[r2SCAN+rVV10//rev-vdW-DF2] reaction Ru(dmbd)(CO)2* → Ru(dmbd)(CO)* + CO* on Ru(10-15), dmbd: 2,3-dimethylbutadiene (remark: the same calculation in rev-vdW-DF2 missed its lab check; a bond is so stretched that an adsorbate may be little more than its pieces; the path may not begin at the reactant's pose; no saddle, as the path falls straight to the products): energy of the highest point on the proposed path relative to the adsorbed reactant = 0.04 eV